With PBEsol on r²SCAN geometries, we obtain for vacancy-mediated Ag diffusion in cubic hafnium carbide (space group Fm-3m, #225) (occupying the Hf lattice site, associated with a missing Hf atom) (remark: the same calculation in r2SCAN missed its lab check; an upper bound; a lower path may be missing) an activation energy for diffusion with a frozen-in vacancy concentration of 3.37 eV. With r²SCAN+rVV10, we obtain for the band of the bend of SiH bonded to two Ge and Si (2 modes per cell) at the reacting site after the step PH3(g) → PH2* + H* (at the two atoms of one dimer (bare Si and bare Si)) on clean Si$_{0.25}$Ge$_{0.75}$(001) with the 2×1 reconstruction (in-plane cell area of 2.5 nm²) (remark: not checked against measurements; the product may have lower forms) an IR intensity per cell with the field normal to the surface of 0.2 km/mol. Calculations on the reaction Ni(CH2CHCH2)2(g) + SiH2I2(g) → NiSi(s) + 3 C2H2(g) + 3 H2(g) + I2(g) with rev-vdW-DF2 (remark: this method missed its lab check, putting depositions too far uphill) yield a ΔE$_{el}$ for the reaction of 6.34 eV, a Gibbs reaction energy at 200 °C, all gases at 1 bar each of 2.51 eV, a Gibbs reaction energy at 300 °C, all gases at 1 bar each of 1.85 eV and a Gibbs reaction energy at 400 °C, all gases at 1 bar each of 1.17 eV. Calculations on a Re substitutional on Ga in gallium phosphide (total magnetic moment 1 μB for q = +1 and 0 μB for q = 0) with r2SCAN (remark: such values missed their lab check) yield an emission FWHM at 0 K for electron capture in charge state +1 of 0.12 eV. Calculations on an ordered monolayer of the phosphonic acid C4H11O3P (R-PO(OH)2 → RPO3H* + H*, R = butyl, H* on a surface anion) on bare rutile SnO$_{2}$(110) (grafting density 4.66 molecules/nm², 2 per simulation cell) with BEEF-vdW on rev-vdW-DF2 geometries (remark: this kind of calculation missed its lab check; sensitive to the slab's thickness; such changes were mostly too negative; not every molecule is bonded to the surface; protons moved, so the layer isn't quite the equation's product) yield a work function change upon coating (vacuum level shift, no band bending) of -2.10 eV. Calculations on the gas-phase oxygen transfer Ir(CH2CHCH2)(CO)2 + N2O → IrO(CH2CHCH2)(CO)2 + N2 with transition-state theory with Eckart tunneling on ωB97M-V//ωB97X-D3(BJ) (remark: this method missed its lab check on rates; a far lower saddle may exist) yield a log10 of the high-pressure-limit rate constant (cm³ molecule⁻¹ s⁻¹) at 100 °C of -38.2, a log10 of the high-pressure-limit rate constant (cm³ molecule⁻¹ s⁻¹) at 200 °C of -32.9, a log10 of the high-pressure-limit rate constant (cm³ molecule⁻¹ s⁻¹) at 300 °C of -29.4 and a log10 of the high-pressure-limit rate constant (cm³ molecule⁻¹ s⁻¹) at 400 °C of -26.9. With HSE06 ΔSCF on r²SCAN+rVV10 geometries, we obtain for a C atom (in C2H5; bonded to 2 H and C, and to Si of the surface) of reacted ZnEt2 (split into C2H5Zn (on Ge and O) and C2H5 (on Si)) on Si$_{0.5}$Ge$_{0.5}$(100) with every Si–Ge dimer saturated by OH (on Si) and H (on Ge), adjacent dimers in a row oppositely oriented (adsorption density 0.82 nm⁻²) (remark: not checked against measurements; one random arrangement of the alloy; other products may be lower) a ΔE$_{B}$(C 1s) vs. C bonded to 2 H, C and Zn in the free ZnEt2 molecule of -0.98 eV. Calculations on a P interstitial in 4H-silicon carbide with DD-RSH-CAM (remark: the guest may have taken a host atom's site) yield a shortest P–C separation, defect charge +5 of 1.75 Å. With optB86b-vdW on r²SCAN geometries, we obtain for vacancy-mediated Ta diffusion in hexagonal molybdenum phosphide (space group P-6m2, #187) (substitutional on the Mo site, paired with a Mo vacancy, chemical potentials limited by the elemental phases or spontaneous vacancy formation, competing compounds neglected) (remark: the same calculation in r2SCAN missed its lab check; a structure wasn't relaxed in its final electronic state; diffusion in real samples may be far faster) an activation energy of diffusion with equilibrium vacancies, Mo-rich of 6.25 eV and an activation energy of diffusion with equilibrium vacancies, P-rich of 4.88 eV. With r²SCAN+rVV10, we obtain for the etch step COF2(g) → COF (on 1 In and 1 O) + F (on 2 In), with the surface's In-O parted (COF2 breaking its C-F bond) on clean bixbyite-type In$_{2}$O$_{3}$(111) (simulation cell of 1.78 nm²) a ZPE correction to ΔE$_{rxn}$ (product relative to separated reactants) of 0.03 eV. Calculations on the recoil ejection of Ti from the surface of bare C54-TiSi2(001) (θ = 0° kick along the outward normal to Ti, 7.239 eV, anchored by 2 Ti-Ti and 8 Ti-Si bonds, 0.07 Å below the highest atom, 1.57 nm² cell, 0 K, single trajectory) with r²SCAN molecular dynamics yield a normal component of the Ti kinetic energy after 9.79 fs of 6.41 eV, a normal component of the Ti kinetic energy after 20.92 fs of 5.14 eV, a normal component of the Ti kinetic energy after 33.46 fs of 3.88 eV, a normal component of the Ti kinetic energy after 45.49 fs of 2.92 eV, a normal component of the Ti kinetic energy after 62.5 fs of 1.99 eV and a normal component of the Ti kinetic energy after 79.49 fs of 1.41 eV. Calculations on S on Ge's site in diamond-cubic Ge (space group Fd-3m) (charge +2, no free-carrier scattering) with HSE06 (partly with r²SCAN force constants) + T-matrix and Boltzmann transport (remark: the same calculation in r2SCAN missed its lab check on dopants that give free carriers; from a small supercell, whose images affect the defect strongly) yield a 300 K lattice thermal conductivity at a defect density of 1E17 cm-3 of 66.5 W/(m·K), a lattice thermal conductivity at 300 K for a defect concentration of 1 × 10¹⁸ cm⁻³ of 66.2 W/(m·K), a κ$_{ph}$ (T = 300 K, n$_{def}$ = 1 × 10¹⁹ cm⁻³) of 64.1 W/(m·K), a lattice heat conductivity for 1 × 10²⁰ defects per cubic centimetre at 300 K of 50.6 W/(m·K) and a phononic thermal conductivity at 300 K with 1 × 10²¹ defects per cubic centimetre of 24.3 W/(m·K). Calculations on the aqueous cleavage of the Si-O bond of SiF3-OSiH3 (a cluster model of SiO2) by acid hydrolysis with H3O⁺ (6 further explicit waters, etchant at 1 mol/L, associative path) with ωB97M-V/SMD//B3LYP-D4 (remark: this method missed its lab check; the change with temperature is unreliable; rough, as its top isn't a saddle; probably too high, as the hydronium must stay beside the bond) yield a ΔG‡(80 °C, largest rise from reactants or any earlier minimum) of 53.2 kJ/mol, a log10 of the reaction rate per bond in 1/s from the Eyring equation at 80 °C with 1 M etchant of 5.0, a ΔG‡(160 °C, largest rise from reactants or any earlier minimum) of 68.7 kJ/mol and a log10 of the reaction rate per bond in 1/s from the Eyring equation at 160 °C with 1 M etchant of 4.7. Calculations on the etch step (*O)3SiF + CF4(g) → (*O)2SiF2 + *OCF3 (CF4 breaking the Si-O back bond) on amorphous SiO2 with 4.1 OH per nm² (at the Si that starts bonded to F at 1.58, O at 1.60, O at 1.61 and O at 1.63 Å, whose 1.63 Å bond breaks, 1.45 nm² cell) with r²SCAN+rVV10 (remark: one patch of a glass that a learned potential made; one site of one small amorphous model; the reference surface relaxed to a lower form; the surface is metastable, as it has a lower form) yield a ZPE correction to the activation energy from the adsorbed state of -0.01 eV, a zero-point energy difference, transition state minus isolated reactants of 0.00 eV, a zero-point vibrational energy (ZPVE) correction to the pre-reaction adsorption energy of 0.01 eV and a ZPE correction to ΔE$_{rxn}$ (product relative to separated reactants) of 0.01 eV. With HSE06, we obtain for a La substitutional on Zr in monoclinic zirconia (total magnetic moment 2 μB for q = +1 and 1 μB for q = 0) (remark: the same atoms are lower as another defect; such energies were too low in their lab check) a photon energy of vertical emission on electron capture at charge +1, if radiative of 3.40 eV. With r²SCAN+rVV10 on rev-vdW-DF2 geometries, we obtain for an ordered monolayer of the carboxylic acid C13H26O2 (R-COOH → RCOO* + ½ H2, R = dodecyl) on clean Ni(111) (remark: this kind of calculation missed its lab check) a surface coverage that minimizes the energy per molecule (out of 3.85, 4.81 and 5.5) of 3.85 molecules/nm².